Calculated properties

Task: estimate the r²SCAN, averaged at 300 K result for TlSbS2 (space group Pm).
Answer: mean hole mass 0.49 mₑ

Q: What does a calculation of effective masses (r²SCAN on HSE06+D3's structure, without spin-orbit coupling) give for NbO2Cl (space group P21/m)?
A: The mean hole mass is 4.58 mₑ, the density-of-states mass of the electrons is 1.06 mₑ, the electron mass in the lightest direction is 0.54 mₑ, the electron mass in the heaviest direction is 5.80 mₑ, the electrons' distance to the next band at their edge is 0.31 eV and the density-of-states mass of the holes is 9.23 mₑ.

Q: What does a calculation of effective masses (r²SCAN on HSE06+D3's structure, without spin-orbit coupling) give for Si₂H (space group No. 166)?
A: The mean hole mass is 0.61 mₑ, the density-of-states mass of the electrons is 2.04 mₑ, the electron mass in the lightest direction is 0.23 mₑ, the electron mass in the heaviest direction is 1.66 mₑ, the electrons' distance to the next band at their edge is 0.94 eV and the density-of-states mass of the holes is 1.62 mₑ.

Task: estimate the a calculation of effective masses (r²SCAN on HSE06's structure, without spin-orbit coupling) result for CrVO4-type GaPO₄.
Answer: mean hole mass 1.68 mₑ, density-of-states mass of the electrons 0.40 mₑ, electron mass in the lightest direction 0.40 mₑ, electron mass in the heaviest direction 0.40 mₑ, electrons' distance to the next band at their edge 4.03 eV and density-of-states mass of the holes 1.81 mₑ

Task: estimate the r²SCAN, averaged at 300 K result for Ge2TeI2 (space group R-3m).
Answer: mean hole mass 0.37 mₑ

Q: What does r²SCAN, averaged at 300 K give for InOI (space group Cmcm)?
A: The mean hole mass is 1.01 mₑ.

Task: estimate the r²SCAN+rVV10, averaged at 300 K result for MnCl3 (space group Cc).
Answer: mean hole mass 3.55 mₑ

Task: estimate the a calculation of effective masses (r²SCAN on HSE06's structure, without spin-orbit coupling) result for NaNbSe₂ (space group No. 194).
Answer: mean hole mass 0.73 mₑ, density-of-states mass of the electrons 1.98 mₑ, electron mass in the lightest direction 0.40 mₑ, electron mass in the heaviest direction 0.75 mₑ, electrons' distance to the next band at their edge 0.83 eV and density-of-states mass of the holes 0.76 mₑ

Task: estimate the r²SCAN, averaged at 300 K result for MnCr₂Se₄ (space group No. 12).
Answer: mean hole mass 0.77 mₑ

Q: What does r²SCAN+rVV10, averaged at 300 K give for Li2BaSrBi2 (space group P-3m1)?
A: The mean hole mass is 0.24 mₑ.

Q: What does r²SCAN, averaged at 300 K give for Ba₃WO₆ (space group No. 225)?
A: The mean hole mass is 3.53 mₑ.

Task: estimate the r²SCAN+rVV10, averaged at 300 K result for Rb₂AgAuBr₆ (space group No. 12).
Answer: mean hole mass 0.53 mₑ

Q: What does r²SCAN, without spin-orbit coupling, averaged at 300 K give for Ca₃SbN (space group No. 194)?
A: The mean hole mass is 0.32 mₑ.

Q: What does r²SCAN+rVV10, averaged at 300 K give for AlS (space group P63/mmc)?
A: The mean hole mass is 0.76 mₑ.

Task: estimate the r²SCAN, averaged at 300 K result for CsGeAs₃O₆ (space group No. 146).
Answer: mean hole mass 1.59 mₑ

Q: What does r²SCAN+rVV10, averaged at 300 K give for BiOAt (space group No. 129)?
A: The mean hole mass is 0.53 mₑ.